Simulation summary

At the rVV10+SOC level, fluorite-type platinum dialuminide (space group Fm-3m, #225) (+2.4% [111] uniaxial strain) shows a lowest Γ-point phonon frequency excluding acoustic modes (imaginary reported as negative) of 216.7 cm-1.
At the DFT-PBEsol level, ScGaAl2N4 (space group P3m1, #156) (P = 1.5 GPa) shows a lowest Γ-point phonon frequency excluding acoustic modes (imaginary reported as negative) of 111.3 cm-1, a lattice thermal conductivity (κxx + κyy + κzz)/3 at 300 K of 69.65 W m⁻¹ K⁻¹, a lattice thermal conductivity κ⊥ (normal to c) at 300 K of 88.82 W m⁻¹ K⁻¹, a κph ∥ c at 300 K of 31.30 W m⁻¹ K⁻¹ and an average lattice thermal conductivity of the isotopically pure crystal at 300 K of 71.23 W m⁻¹ K⁻¹.
At the DFT-PBEsol level, mercuric sulfate (space group Pmn21, #31) shows a lowest Γ-point phonon frequency excluding acoustic modes (imaginary reported as negative) of 38.49 cm-1.
According to DFT-PBEsol, Pt2Cu3 (space group R-3m) has a lowest Γ-point phonon frequency excluding acoustic modes (imaginary reported as negative) of 47.37 cm-1.
According to HISS, Ta5V (space group P4/mmm, #123) (+3% [110] uniaxial strain) has a lowest Γ-point phonon frequency excluding acoustic modes (imaginary reported as negative) of -28.10 cm-1.
At the DFT-HSE06 level, Mg2GaBiO6 (space group R3, #146) shows a lowest Γ-point phonon frequency excluding acoustic modes (imaginary reported as negative) of 181.5 cm-1.
At the DFT-PBEsol level, MgTaCo2 (space group P4/mmm) shows a lowest Γ-point phonon frequency excluding acoustic modes (imaginary reported as negative) of 145.7 cm-1.
At the DFT-r2SCAN level, Sn2Si2Ge (space group R3m, #160) (-1.6% [0001] uniaxial strain) shows a lowest Γ-point phonon frequency excluding acoustic modes (imaginary reported as negative) of 37.84 cm-1.
According to DFT-PBEsol, LaAuZn2Si (space group Imm2, #44) has a lowest Γ-point phonon frequency excluding acoustic modes (imaginary reported as negative) of 63.91 cm-1, an electron-phonon interaction constant lambda of 0.374 and an electron MFP at 300 K of 8.437 nm.
At the DFT-HSE06 level, CuSn2GaO4 (space group C2/m, #12) shows a lowest Γ-point phonon frequency excluding acoustic modes (imaginary reported as negative) of 79.21 cm-1.
At the HSE12s level, CaRuSn (space group P4/nmm, #129) shows a lowest Γ-point phonon frequency excluding acoustic modes (imaginary reported as negative) of 109.9 cm-1.
According to DFT (LDA), antiperovskite Li3TeH has a lowest Γ-point phonon frequency excluding acoustic modes (imaginary reported as negative) of 196.9 cm-1, an orientationally averaged electronic relative permittivity εr,∞ of 6.702, a long-wavelength index of refraction (isotropic average) of 2.589 and a birefringence (ne − no) of 0.000.
At the DFT-HSE06 level, NiCuSb2 (space group P-3m1, #164) (-2% biaxial strain parallel to (11-20)) shows a lowest Γ-point phonon frequency excluding acoustic modes (imaginary reported as negative) of 112.1 cm-1.
According to DFT-PBEsol, InBiTa2O8 (space group P-1) (+1.6% biaxial strain in the (001) plane, other dimensions held) has a lowest Γ-point phonon frequency excluding acoustic modes (imaginary reported as negative) of 46.68 cm-1.
According to optPBE-vdW, HgZnSSe (space group R3m, #160) has a lowest Γ-point phonon frequency excluding acoustic modes (imaginary reported as negative) of 18.04 cm-1.
At the DFT-r2SCAN level, Cd4HgS4Te (space group Imm2, #44) (-1% biaxial strain parallel to (001)) shows a lowest Γ-point phonon frequency excluding acoustic modes (imaginary reported as negative) of 26.44 cm-1.
According to DFT-r2SCAN, kesterite CZTSe (space group I-4, #82) ([110], [001] shear strain component = +4.5%) has a lowest Γ-point phonon frequency excluding acoustic modes (imaginary reported as negative) of 60.73 cm-1.
According to DFT-HSE06, PtAg3 (space group Pm-3m, #221) (-1% [001] uniaxial strain) has a lowest Γ-point phonon frequency excluding acoustic modes (imaginary reported as negative) of 108.8 cm-1.
At the DFT-r2SCAN level, Ti2CoH2 (space group I4/mmm, #139) shows a lowest Γ-point phonon frequency excluding acoustic modes (imaginary reported as negative) of 197.8 cm-1.
According to DFT-PBEsol, Al4SiGe3P4 (space group Cm) (-2% biaxial strain in the (001) plane) has a lowest Γ-point phonon frequency excluding acoustic modes (imaginary reported as negative) of 58.99 cm-1.
At the DFT-r2SCAN level, Cd3Pt4Al (space group I4/mmm, #139) shows a lowest Γ-point phonon frequency excluding acoustic modes (imaginary reported as negative) of 64.42 cm-1.
According to rVV10, ClI (space group P21/c, #14) has a lowest Γ-point phonon frequency excluding acoustic modes (imaginary reported as negative) of 10.98 cm-1.
At the DFT-PBEsol level, Cs4OCl2 (space group I4/mmm) shows a lowest Γ-point phonon frequency excluding acoustic modes (imaginary reported as negative) of -29.75 cm-1.
At the BEEF-vdW level, 2H-tantalum(IV) sulfide (+1.5% [11-20] uniaxial strain) shows a lowest Γ-point phonon frequency excluding acoustic modes (imaginary reported as negative) of 14.05 cm-1.